DFT results

compound	space group	case	functional	DOS near E_F (about ±0.4 eV) [states/eV per atom]
monoclinic Nb6C5	C2/m	under biaxial strain of -2.4% in the (001) plane	AM05	0.327
ordered W0.5Mo0.5B2	P-3m1	ordering with P-3m1 symmetry, 14% of pairs unlike	GGA-PBEsol	0.285